Simulation summary

NaCuO2 [C2/m] | r2SCAN+U+rVV10 | theoretical density 4.55 g/cm3 | E_hull (compound itself excluded from the hull) 25 meV per atom
Na2Ni7O14 [R-3] | r2SCAN+U | compression modulus 69 GPa
monoclinic Li3Zn4GaAl2Si10S10 [C2/m, monoclinic] | r2SCAN+rVV10 | atomic volume 19.8 Å³/atom
Zr4Ni3Ge [Pmm2] | GGA-PBEsol | compression modulus 148 GPa
(120)-oriented orthorhombic ZnAlAsTe surface [Pmn21, orthorhombic] | r²SCAN | surface energy per unit area 0.47 J m⁻²
PdAs2 [Pa-3] | r²SCAN | theoretical density 7.77 g/cm3 | E_hull (compound itself excluded from the hull) -97 meV per atom | cohesive energy Ec 3.63 eV per atom | Fermi-level density of states 0.15 per eV per atom [lab value: density 7.9 g/cm³]
orthorhombic GeOsSe [Pmn21, orthorhombic] | r2SCAN+rVV10 | compression modulus 162 GPa
LiTlMg2Zn4S8 [P-4] | r2SCAN+rVV10 | compression modulus 64 GPa
orthorhombic CF2 [Pnma, orthorhombic] | r²SCAN | electronic dielectric permittivity εel (r2SCAN meta-GGA) 2.10
trigonal Ta3V14S32 [P3m1, trigonal] | r²SCAN | ΔEf -1.11 eV per atom
Sn3O2F2 [Cmc21] | r2SCAN+rVV10 | net spin moment 0.00 μB per atom
Tb5Ag2Sb [I4/mcm], (310) surface | r2SCAN+rVV10 | WF 3.31 eV
cubic Mg2Hg2OF6 [Fd-3m, cubic] | r²SCAN | net spin moment 0.00 μB per atom
monoclinic ordered Sn0.5Ge0.5F4 [C2/m, monoclinic] | r²SCAN | theoretical density 4.33 g/cm3 | E_hull (compound itself excluded from the hull) 9 meV per atom | cohesive energy Ec 3.98 eV per atom
triclinic LaAlBr6 [P-1, triclinic] | r²SCAN | compression modulus 4 GPa
monoclinic CdS2 [P21/c, monoclinic] | r2SCAN+rVV10 | G 25 GPa | Young's modulus 68 GPa
orthorhombic Ni6GaTe2 [Cmmm, orthorhombic] | r²SCAN | net spin moment 0.00 μB per atom
monoclinic Co4NiGe [C2/m, monoclinic] | r²SCAN | net spin moment 1.26 μB per atom
orthorhombic Zr3Al2Si [Pnma, orthorhombic] | r²SCAN | compression modulus 123 GPa
Li3Mg5Ti14Si2O32 [P1] | r2SCAN+U | G 72 GPa | Young's modulus 184 GPa
monoclinic MgSnO2(OH)2 [C2/m, monoclinic] | r2SCAN+rVV10 | atomic volume 9.9 Å³/atom
Sr3Ge4Se [I4/mcm] | r²SCAN | net spin moment 0.00 μB per atom
orthorhombic Na2C4H [Pmmm, orthorhombic], NM calculation | r2SCAN+rVV10 | theoretical density 1.40 g/cm3 | cohesive energy Ec 5.04 eV per atom | Fermi-level density of states 0.23 per eV per atom
Cd2ZnTe3 [Cc], Na on Cd's site | a hydrogen-like model (on r2SCAN+rVV10's band mass) (remark: a hydrogen-like estimate) | depth of the defect's deepest level from the nearer band edge 0.05 eV | acceptor level above the VBM 0.05 eV
Si15C16P [Pm] | r2SCANh | atomic volume 10.2 Å³/atom
orthorhombic Cu2SiS3 [Imm2, orthorhombic], H_{i} | r2SCAN, against HSE06's band edges | depth of the donor charge transition level from the CBM 0.65 eV | acceptor level above the VBM 0.50 eV | depth of the defect's deepest level from the nearer band edge 0.50 eV | formation energy of H_i⁺ at the VBM 1.26 eV
(10-1)-oriented monoclinic La2MgSiN4 surface [P21/m, monoclinic] | band alignment in G0W0 (on r2SCAN's bands) | G0W0 ionization potential 3.67 eV | depth of the G0W0 quasiparticle conduction band edge below the vacuum level 1.55 eV
orthorhombic Y2AcS4 [Cmcm, orthorhombic] | r²SCAN | ΔEf -2.44 eV per atom
monoclinic ordered Cs0.5Li0.5AlTeSe [C2/m, monoclinic] | r2SCAN+rVV10 | atomic volume 31.2 Å³/atom
orthorhombic YScGa3 [Cmcm, orthorhombic] | r²SCAN | ΔEf -0.73 eV per atom
orthorhombic ZrCl4 [P21212, orthorhombic] | r2SCAN+rVV10 | theoretical density 2.88 g/cm3 | E_hull (compound itself excluded from the hull) 31 meV per atom | cohesive energy Ec 4.38 eV per atom [lab value: ZrCl4 (P2/c): cohesive energy 4.28 eV per atom (heats of formation); ZrCl4 (monoclinic, P2/c): density 2.803 g/cm³ (288 K)]
monoclinic Ti2NbAu2B4 [P21/m, monoclinic] | r²SCAN | ΔEf -0.76 eV per atom